First-principles data

We ran LAK on r2SCAN geometries on an O atom (bonded to 1 Ga and 3 Zn; 3.65 Å from the defect) at interstitial H (charge -1; as a hydroxyl; nearest metals Ga at 2.6 Å, Zn at 2.6 Å, Zn at 2.7 Å, In at 3.0 Å and Ga at 3.2 Å) in amorphous InGaZnO4 (remark: such values missed their lab check; a learned potential made the glass; it may ionize in a larger cell; metals trap two of the electrons, and in HSE06 such forms are almost never as stable as charge +1; includes a lasting rearrangement of the glass) and found that its nuclear quadrupole coupling constant C_Q of ¹⁷O is 2.73 MHz.
When H3PO4-induced splitting of Si(OH)F2-OSiH3 (SiO2 model cluster) at its Si–O bond with H3O⁺ as co-reactant under aqueous conditions (explicit solvation by 3 extra waters, 1 molar etchant in preassociated form, associative channel) is calculated with PBE0-D3(BJ)/SMD//B3LYP-D4 (remark: this method missed its lab check), the Gibbs free energy of activation ΔG‡ at 25 °C for the greatest climb from the reactants or any previously reached minimum is 55.0 kJ mol⁻¹ and the base-10 logarithm of the per-bond Eyring rate in s⁻¹ at 25 °C and a pre-associated etchant concentration of 1 mol L⁻¹ is 3.2.
We ran harmonic transition-state theory on r2SCAN+rVV10//rev-vdW-DF2 on the reaction CH3C(C)CH3* + O* → CH3C(C)CH2* + OH* on W(110) (remark: the same calculation in rev-vdW-DF2 missed its lab check on barriers) and found that its log10 of the forward reaction rate per site in s⁻¹ at unit coverages and 200 °C is 0.3, its log10 of the forward reaction rate per site in s⁻¹ at unit coverages and 300 °C is 2.5, its log10 of the forward reaction rate per site in s⁻¹ at unit coverages and 400 °C is 4.1 and its log10 of the reverse rate coefficient in s⁻¹ per surface site at 300 °C, for unit coverages of the reacting species is 7.6.
When the gas-phase reaction YCl2(NiPr2) → YCl2 + NiPr2 is calculated with PBE0-D3(BJ) (remark: not checked against measurements), the DH_298 (bond dissociation enthalpy) is 368.2 kJ mol⁻¹ and the ΔS of reaction at T = 298 K and p = 1 bar is 182 J/(mol K).
We ran RPBE on the Zn–vacancy pair (Zn_Al–V_Al) in aluminium (Al) (space group Fm-3m, cubic) (ground-state configuration along the migration path) (remark: a rival form or path lies close; the same calculation in PBEsol missed its lab check) and found that its trace of the relaxation volume tensor is -5.5 Å3.
When the mean line of the regular Al atoms inside the amorphous Al2O3 in a stack of overlayer of Al2O3 on (001)-oriented GaAs terminated by arsenic atoms is calculated with PBEsol ΔSCF on HSE06 geometries (remark: one small model of the interface), the Al 2p binding energy relative to the GaAs VBM, calibrated to one measured peak is 75.88 eV.
When atomic hydrogen adsorbed on the Co–Si-terminated (110) surface of CoSi2 (most favorable site, 1.2 H atoms nm⁻²) is calculated with rev-vdW-DF2, the vibrational wavenumber of H in the frozen host (lowest of its three modes) is 467 cm⁻¹, the middle of the three vibrational frequencies of H (host atoms fixed) is 1068 cm⁻¹ and the highest of the three H normal-mode frequencies in a rigid host is 1393 cm⁻¹.
We ran ωB97M-V//ωB97X-D3(BJ) on the gas-phase dissociative electron attachment e⁻ + MnBr(CO)4 → MnBr(CO)3⁻ + CO (remark: not checked against measurements; the double hybrid and the other functionals disagree) and found that its thermochemical threshold Eth(0 K) is -1.00 eV.
When the reaction Al-O + H2S → Al-SH + H-O of one molecule with one Al-O bond in Al2O3 with an amorphous structure (representative scissile bond of 1.82 Å, attacked Al center 5-fold coordinated by O, departing O 3-fold by Al, angled 118° and 132° from that bond) is calculated with r2SCAN+rVV10 (remark: not checked against measurements; a learned potential made the glass; other bonds change too; the search is unsure in glasses with a metal; includes a lasting rearrangement of the glass), the E(pre-reaction complex) − E(empty glass) − E(free molecule) is 4.24 eV.
We ran r2SCAN+rVV10 on (cyclopentadienyl)tris(dimethylamido)hafnium adsorbed on a full inhibitor layer of hexafluoroacetylacetone (enol) (bound by Hhfac + OH* → C5HO2F6* + H2O; 2.5 per nm²) on a-HfO2 slab with 6.7 surface OH per nm² (supercell area of 1.19 nm²) (remark: one patch of a glass that a learned potential made) and found that its d_min(C_molecule–H_inhibitor) is 2.51 angstrom, its precursor Hf height relative to the top of the undisturbed layer (highest heavy atom) is 2.1 angstrom and its net charge of the adsorbed molecule by Bader charge analysis is 0.07 e.
When interstitial O in 4H-SiC (space group P63mc) (net spin 1 μB at charge +1 and 0 μB at charge 0, in a metastable form at charge 0) is calculated with r2SCAN, the ΔQ (+1/0) is 3.68 amu^½ Å and the maximum atomic displacement between charge states +1 and 0 is 0.46 angstrom.
When the etch step (*Si)SiF3 + HF(g) → *SiH + SiF4(g) (HF breaking the last Si-Si back bond; once the site has reacted with 2 HF) on Si(110), with one H on each top Si atom (1.25 nm² cell) is calculated with HSE06-D3(BJ)//r2SCAN+rVV10 (remark: its k-points omit Γ, so the gap may be too wide), the calculated band gap of the thin slab before the reaction step, including surface states is 2.50 eV, the E_HOMO − E_vac of the slab before reaction is -5.80 eV, the position of the slab's lowest empty level prior to reaction, with the vacuum level set to zero is -3.30 eV and the calculated band gap of the thin slab at the transition state, including surface states is 2.39 eV.
When tetraisopropoxohafnium adsorbed on model native oxide of Mo: a-MoO3, 4.1 OH nm⁻² (1.46 nm² slab cell, gas phase at 10 Pa) is calculated with transition-state theory on rev-vdW-DF2//r2SCAN+rVV10 (remark: not checked against measurements; includes a rearrangement of the surface; one patch of a glass that a learned potential made), the log₁₀ of the equilibrium fractional surface coverage of the undissociated molecule at 250 °C, reactions excluded is -2.5.
We ran r2SCAN on an In atom (bonded to 5 O; 3.84 Å from the defect) at an O vacancy (charge +2; the missing O was bonded to 3 In and 1 Zn; nearest metals In at 2.1 Å, Zn at 2.5 Å, In at 2.6 Å, In at 2.6 Å and In at 3.5 Å) in non-crystalline In-Zn oxide of metal composition In:Zn = 1:1 (remark: such values missed their lab check, which had only other elements; a learned potential made the glass; includes a lasting rearrangement of the glass) and found that its C_Q(¹¹⁵In) is -461 MHz and its asymmetry ηQ of the quadrupole coupling tensor is 0.48.
We ran r2SCAN on HSE06 geometries on substitutional Li on the In site (Li_In) in c-diindium trioxide (charge -1, spin 1/2, on the In site with 6 O at a mean 2.19 Å, about C1 symmetry, nucleus: O with 4 In at 2.16 to 2.28 Å, 2.64 Å from the atom with the most spin) (remark: this charge is never the stable one; in a test radical the isotropic part was over 25% off the all-electron value) and found that its isotropic hyperfine interaction with the oxygen-17 nucleus is -18.7 MHz and its ¹⁷O anisotropic HFCC A_aniso (A∥ = A_iso + 2A_aniso) is -19.4 MHz.
We ran r2SCAN+rVV10//rev-vdW-DF2 on the reaction SiHOC(CH3)(CHC(CH3)(O))* → acac* + SiH* on Ru(10-11) (acac: acetylacetonate) (remark: the same calculation in rev-vdW-DF2 missed its lab check) and found that its activation barrier relative to the adsorbed reactant is 0.36 eV.